First-principles data

formula & space group & system & functional & result \\
\hline
S2SnSr & Pm, monoclinic & wavelength: 580, thickness: 500, diameter: 5, bias: 0, gap: HSE06, bands: semilocal & HSE06, with r2SCAN's spin-orbit correction & calculated bandgap of the photodiode absorber 0.93 eV \\
Co3Ge2Mn2PV(122) surface & Amm2, orthorhombic & - & r²SCAN & E_surf 1.71 J m⁻² \\
CsSbTe4 & P21/m & - & r2SCAN+rVV10 & enthalpy of formation -0.44 eV atom⁻¹ \\
Be2HgTe3 & Fdd2, orthorhombic & temperature: 900, bands: hse06, carriers: holes, doping: 19 & strained cells' stresses (r2SCAN) & longitudinal modulus M passed to AMSET 90 GPa \\
Ba10O31Ru6 & P31m, trigonal & - & HSE & calculated smallest direct band-gap energy Eg,dir 1.18 eV \\
In2SnSe3 & P3m1 & - & r2SCAN+rVV10 & mass per unit volume 5.42 g/cm³; energy relative to the most stable decomposition products 41 meV per atom; cohesive energy per atom 3.37 eV atom⁻¹ \\
B2CZr2 & R-3m, rhombohedral & - & r²SCAN & shear modulus 204 GPa; elastic modulus (E) 474 GPa \\
P2S3 & P2/c & temperature: 300 & Boltzmann equation in r2SCAN+rVV10 & average κL at 300 K (BTE, r2SCAN) 4.12 W m-1 K-1; lattice contribution to the thermal conductivity along the least conducting axis at 300 K, calculated by solving the BTE with the r²SCAN functional 0.67 W m-1 K-1; ratio of the largest to the smallest principal lattice thermal conductivity at 300 K in r2SCAN with van der Waals interactions 12.2; r2SCAN+vdW average phonon linewidth-to-frequency ratio at 300 K 1.1 %; off-diagonal fraction κOD/κL at 300 K (BTE, r2SCAN) 6.00 % \\
Ni2Pd3 & P4/nmm, tetragonal & - & r²SCAN & magnetization M 0.54 μB/atom \\
Cu6HgTi2Se8 & P-4m2 & - & HSE & enthalpy of formation -0.64 eV atom⁻¹ \\
O8SbSn3 & Immm, orthorhombic & - & r²SCAN & reflectivity difference ΔR between polarisations at λ = 633 nm 15 points; average interband ε2 from 800 to 2500 nm 0.5; spectrally averaged (700–1350 nm) volume-normalised absorption of a small nanosphere in water 18.7 μm² per μm³; spectrally averaged (400–700 nm) volume-normalised absorption of a small nanosphere in water 6.9 μm² per μm³ \\
FIn2O2 & Ibca, orthorhombic & - & r2SCAN+rVV10, for the best-conducting or the mean polarisation & lowest plasmon energy for the most conductive or the average polarisation 2.29 eV \\
Hf2MgN3 & P-3m1, trigonal & spin-orbit: if heavy & Ziman's formula (on r2SCAN's electron-phonon coupling, with PBEsol's spin-orbit correction) & temperature coefficient of the phonon-limited resistivity at 300 K (r2SCAN, with any spin-orbit correction) 0.394 % per K \\
Cu4Ge4LiMg4 & P-43m, cubic & - & r2SCAN+rVV10 & magnetization M 0.00 μB/atom \\
Ge2Pt3 & Pnma, orthorhombic & - & r²SCAN & bulk modulus B0 186 GPa \\
Cl2HgPtTe2 & P-3m1, trigonal & - & r2SCAN+rVV10 & magnetization M 0.00 μB/atom \\
LiScO2 (lithium scandate) & I41/amd, tetragonal & temperature: 300 & Boltzmann equation in PET-MAD, on a structure that the potential relaxed and DFT didn't & mean relative phonon linewidth at 300 K (BTE, machine-learning potential) 11.56 % \\
MoO3 (molybdenum trioxide) & Cm, monoclinic & gap: G0W0 & G0W0 from r2SCAN & calculated lowest direct QP bandgap (G0W0, before subtracting the exciton binding energy) 4.30 eV \\
Cu2Pb4Se5 & P-3m1, trigonal & - & r²SCAN & mass per unit volume 7.96 g/cm³; energy relative to the most stable decomposition products 47 meV per atom; cohesive energy per atom 3.37 eV atom⁻¹ \\
AlFe2MgN4(110) surface & I-4, tetragonal & - & r²SCAN & E_surf 1.61 J m⁻² \\
Cd4Se3Te & Pmm2, orthorhombic & - & r2SCAN+rVV10 & mass per unit volume 5.66 g/cm³; energy relative to the most stable decomposition products 8 meV per atom; cohesive energy per atom 2.66 eV atom⁻¹ \\
C4NNb5 & C2/m, monoclinic & - & anisotropic Eliashberg theory in r2SCAN & anisotropic Migdal–Eliashberg critical temperature Tc calculated with r²SCAN 20.0 K \\
C3Ti2V(010) surface & Immm, orthorhombic & - & r²SCAN & work function φ 4.11 eV \\
CaPdSi3(100) surface & I4mm, tetragonal & - & r²SCAN & E_surf 0.88 J m⁻² \\